{"compound": "gaseous RuFCl3", "system": "name: trichlorofluororuthenium", "method": "G0W0@ωB97X-D3(BJ)//ωB97X-D3(BJ)", "remark": "not checked against measurements; a ground state's spin is unsure", "EB of occupied level 7 (numbered from the HOMO, degenerate levels grouped) [eV]": 14.5, "EB of occupied level 8 (numbered from the HOMO, degenerate levels grouped) [eV]": 16.0, "EB of occupied level 9 (numbered from the HOMO, degenerate levels grouped) [eV]": 16.7, "EB of occupied level 10 (numbered from the HOMO, degenerate levels grouped) [eV]": 25.6, "EB of occupied level 11 (numbered from the HOMO, degenerate levels grouped) [eV]": 36.2}
{"compound": "gaseous HfCp2H", "system": "name: bis(cyclopentadienyl)hydridohafnium", "method": "G0W0@ωB97X-D3(BJ)//ωB97X-D3(BJ)", "remark": "not checked against measurements", "EB of occupied level 7 (numbered from the HOMO, degenerate levels grouped) [eV]": 13.8, "EB of occupied level 8 (numbered from the HOMO, degenerate levels grouped) [eV]": 13.9, "EB of occupied level 9 (numbered from the HOMO, degenerate levels grouped) [eV]": 17.6, "EB of occupied level 10 (numbered from the HOMO, degenerate levels grouped) [eV]": 18.1, "EB of occupied level 11 (numbered from the HOMO, degenerate levels grouped) [eV]": 22.6, "EB of occupied level 12 (numbered from the HOMO, degenerate levels grouped) [eV]": 26.9}
{"compound": "gaseous Ga(EtCp)Me", "system": "name: (ethylcyclopentadienyl)(methyl)gallium", "method": "G0W0@ωB97X-D3(BJ)//ωB97X-D3(BJ)", "remark": "not checked against measurements", "EB of occupied level 7 (numbered from the HOMO, degenerate levels grouped) [eV]": 12.1, "EB of occupied level 8 (numbered from the HOMO, degenerate levels grouped) [eV]": 12.3, "EB of occupied level 9 (numbered from the HOMO, degenerate levels grouped) [eV]": 12.9, "EB of occupied level 10 (numbered from the HOMO, degenerate levels grouped) [eV]": 13.2, "EB of occupied level 11 (numbered from the HOMO, degenerate levels grouped) [eV]": 13.9, "EB of occupied level 12 (numbered from the HOMO, degenerate levels grouped) [eV]": 14.1}
{"compound": "gaseous Rh(OMe)", "system": "name: methoxorhodium", "method": "G0W0@ωB97X-D3(BJ)//ωB97X-D3(BJ)", "remark": "not checked against measurements", "EB of occupied level 7 (numbered from the HOMO, degenerate levels grouped) [eV]": 10.3, "EB of occupied level 8 (numbered from the HOMO, degenerate levels grouped) [eV]": 11.2, "EB of occupied level 9 (numbered from the HOMO, degenerate levels grouped) [eV]": 14.3, "EB of occupied level 10 (numbered from the HOMO, degenerate levels grouped) [eV]": 14.7, "EB of occupied level 11 (numbered from the HOMO, degenerate levels grouped) [eV]": 14.8, "EB of occupied level 12 (numbered from the HOMO, degenerate levels grouped) [eV]": 14.9}
{"compound": "gaseous As(NH2)(NHtBu)2", "system": "name: aminobis(tert-butylamino)arsine", "method": "G0W0@ωB97X-D3(BJ)//ωB97X-D3(BJ)", "EB of occupied level 7 (numbered from the HOMO, degenerate levels grouped) [eV]": 12.3, "EB of occupied level 8 (numbered from the HOMO, degenerate levels grouped) [eV]": 12.6, "EB of occupied level 9 (numbered from the HOMO, degenerate levels grouped) [eV]": 13.1, "EB of occupied level 10 (numbered from the HOMO, degenerate levels grouped) [eV]": 13.4, "EB of occupied level 11 (numbered from the HOMO, degenerate levels grouped) [eV]": 13.8, "EB of occupied level 12 (numbered from the HOMO, degenerate levels grouped) [eV]": 14.2}
{"compound": "gaseous La(CF3)2", "system": "name: bis(trifluoromethyl)lanthanum", "method": "G0W0@ωB97X-D3(BJ)//ωB97X-D3(BJ)", "remark": "not checked against measurements", "EB of occupied level 7 (numbered from the HOMO, degenerate levels grouped) [eV]": 16.2, "EB of occupied level 8 (numbered from the HOMO, degenerate levels grouped) [eV]": 18.1, "EB of occupied level 9 (numbered from the HOMO, degenerate levels grouped) [eV]": 18.7, "EB of occupied level 10 (numbered from the HOMO, degenerate levels grouped) [eV]": 19.4, "EB of occupied level 11 (numbered from the HOMO, degenerate levels grouped) [eV]": 22.6, "EB of occupied level 12 (numbered from the HOMO, degenerate levels grouped) [eV]": 25.9}
{"compound": "gaseous AsBr3", "system": "name: arsenic tribromide", "method": "G0W0@ωB97X-D3(BJ)//ωB97X-D3(BJ)", "remark": "not checked against measurements", "EB of occupied level 7 (numbered from the HOMO, degenerate levels grouped) [eV]": 24.4, "EB of occupied level 8 (numbered from the HOMO, degenerate levels grouped) [eV]": 25.7}
{"compound": "gaseous IrO2H2", "system": "name: dihydridodioxoiridium", "method": "G0W0@ωB97X-D3(BJ)//ωB97X-D3(BJ)", "remark": "not checked against measurements", "EB of occupied level 7 (numbered from the HOMO, degenerate levels grouped) [eV]": 13.2, "EB of occupied level 8 (numbered from the HOMO, degenerate levels grouped) [eV]": 13.8, "EB of occupied level 9 (numbered from the HOMO, degenerate levels grouped) [eV]": 14.5, "EB of occupied level 10 (numbered from the HOMO, degenerate levels grouped) [eV]": 15.0, "EB of occupied level 11 (numbered from the HOMO, degenerate levels grouped) [eV]": 15.5, "EB of occupied level 12 (numbered from the HOMO, degenerate levels grouped) [eV]": 15.7}